Computed values

| Compound | Symmetry | Case | Functional | Remark | Result |
|---|---|---|---|---|---|
| Ca7Ge3H3Li | Pnma, orthorhombic | N_{Ge} defect, 4c site (0.39, 0.25, 0.42) | r²SCAN with HSE06 band edges | - | (+1/0) donor level above the valence band 1.03 eV; (+1/0) donor level below the conduction band 0.21 eV |
| CCl2N2Sr2 | C2/m, monoclinic | V_{N} defect | r²SCAN with HSE06 band edges | - | (+1/0) donor level above the valence band 4.09 eV; (+1/0) donor level below the conduction band 1.37 eV; (0/-1) acceptor level above the valence band 4.74 eV; (0/-1) acceptor level below the conduction band 0.72 eV; (-1/-2) double acceptor level above the valence band 5.36 eV; (-1/-2) double acceptor level below the conduction band 0.10 eV |
| ZnPdF6 | R-3 | Pd on Zn's site | DD-RSH-CAM | further charges may be stable | (+2/+1) double donor level above the valence band 1.85 eV; (+2/+1) double donor level below the conduction band 4.87 eV; (+1/0) donor level above the valence band 3.26 eV; (+1/0) donor level below the conduction band 3.46 eV; (0/-1) acceptor level above the valence band 5.91 eV; (0/-1) acceptor level below the conduction band 0.81 eV |
| CuInSSe | Cc, monoclinic | H_{i} defect | r²SCAN with HSE06 band edges | - | (+1/0) donor level above the valence band 0.99 eV; (+1/0) donor level below the conduction band 0.01 eV |
| sinoite (N2OSi2) | - | Au_{i} defect | DD-RSH-CAM | further charges may be stable | (+2/+1) double donor level above the valence band 0.49 eV; (+2/+1) double donor level below the conduction band 7.64 eV; (+1/0) donor level above the valence band 4.83 eV; (+1/0) donor level below the conduction band 3.30 eV; (0/-1) acceptor level above the valence band 5.51 eV; (0/-1) acceptor level below the conduction band 2.63 eV |
| KGaH4 | Pnma | interstitial H | DFT-HSE06 | - | (+1/-1) transition level above the valence band 4.11 eV; (+1/-1) transition level below the conduction band 2.13 eV |
| CuPdS3Sb | P212121, orthorhombic | Gd_{Pd} defect | DFT-HSE06 | further charges may be stable; 4f levels left out | (+1/0) donor level above the valence band 1.33 eV; (+1/0) donor level below the conduction band 0.02 eV |
| monoclinic Ga2O3 | - | (Zr_{Ga} + Zn_{Ga}) complex | DFT-r2SCAN | - | (+1/0) donor level above the valence band 0.00 eV |
| cadmium beryllium telluride CdBeTe2 | I-42d, tetragonal | Al_{Be} defect | r²SCAN+rVV10 with HSE06 band edges | - | (+1/-1) transition level above the valence band 2.25 eV; (+1/-1) transition level below the conduction band 0.48 eV |
| indium gallium zinc oxide InGaZnO4 | P2/m, monoclinic | (Sn_{Ga} + Al_{Zn}) complex, modeled as an ordered alloy | DFT-r2SCAN | at or just beyond a band edge in HSE06 | (+2/0) transition level above the valence band 2.24 eV |
| 4H-CSi | P63mc, hexagonal | (V_{C} + Ge_{Si}) complex | DFT-HSE06 | - | (+2/+1) double donor level above the valence band 1.64 eV; (+2/+1) double donor level below the conduction band 1.50 eV; (+1/0) donor level above the valence band 1.71 eV; (+1/0) donor level below the conduction band 1.43 eV; (0/-1) acceptor level above the valence band 2.67 eV; (0/-1) acceptor level below the conduction band 0.47 eV |
| potassium silver sulfide KAg5S3 | P-62c, hexagonal | F_{S} defect, Wyckoff site 6h, x = 0.09, y = 0.87, z = 0.25 | r²SCAN with HSE06 band edges | - | (+1/0) donor level above the valence band 1.18 eV; (+1/0) donor level below the conduction band 0.03 eV |
| La2O2Te | I4/mmm, tetragonal | F_{Te} defect | DD-RSH-CAM | - | (+1/0) donor level above the valence band 2.56 eV; (+1/0) donor level below the conduction band 0.50 eV |
| BaO8P2Zn2 | P21/c, monoclinic | H_{i} defect | DD-RSH-CAM | - | (+1/-1) transition level above the valence band 6.32 eV; (+1/-1) transition level below the conduction band 2.58 eV |
| F4OW | I4, tetragonal | Nb_{W} defect | DFT-HSE06 | - | (0/-1) acceptor level above the valence band 2.55 eV; (0/-1) acceptor level below the conduction band 3.73 eV |
| clinopyroxene ZnSiO3 | C2/c | O vacancy, site 8f at 0.12 0.09 0.64 | r²SCAN with HSE06 band edges | further charges may be stable; From another starting structure this defect rearranged the whole cell, so a lower form exists, its energies are upper limits, and its levels may be wrong | (+2/0) transition level above the valence band 3.13 eV; (+2/0) transition level below the conduction band 2.41 eV |
| Ba2TeSe2 | I4/mmm | P on Se's site | r²SCAN+rVV10 with HSE06 band edges | - | (0/-1) acceptor level above the valence band 0.77 eV; (0/-1) acceptor level below the conduction band 1.20 eV |
| perovskite HfS3Sr | - | Hf_{Sr} defect | r²SCAN with HSE06 band edges | further charges may be stable | (+2/0) transition level above the valence band 2.29 eV; (+2/0) transition level below the conduction band 0.04 eV |
| GeO4Sr2 | Fddd, orthorhombic | V_{Sr} defect | r²SCAN with HSE06 band edges | - | (-1/-2) double acceptor level above the valence band 2.27 eV; (-1/-2) double acceptor level below the conduction band 2.96 eV |
| clinoenstatite (MgSiO3) | P21/c | interstitial Si | DD-RSH-CAM | further charges may be stable | (+4/+2) transition level above the valence band 4.80 eV; (+4/+2) transition level below the conduction band 4.51 eV; (+2/0) transition level above the valence band 6.44 eV; (+2/0) transition level below the conduction band 2.88 eV |
| C16H15NO3S2 | P-1, triclinic | F_{O} defect, Wyckoff position 2i (0.31, 0.59, 0.28) | r²SCAN+rVV10 with HSE06 band edges | - | (+1/0) donor level above the valence band 0.46 eV; (+1/0) donor level below the conduction band 2.89 eV; (0/-1) acceptor level above the valence band 0.87 eV; (0/-1) acceptor level below the conduction band 2.48 eV |
| YZnAsO | P4/nmm | interstitial H | DFT-HSE06 | - | (+1/-1) transition level above the valence band 0.56 eV; (+1/-1) transition level below the conduction band 1.23 eV |
| calcium hafnium oxide Ca2HfO4 | Pbam, orthorhombic | Al_{Hf} defect | DFT-HSE06 | further charges may be stable | (+1/-1) transition level above the valence band 0.92 eV; (+1/-1) transition level below the conduction band 4.55 eV |
| α-quartz SiO2 | P3221 | C on Si's site next to S on O's site | DFT-r2SCAN | C_Si–S_O can rearrange into a lower defect; the host may rearrange around C_Si–S_O(+2) | (+2/+1) double donor level above the valence band 0.41 eV |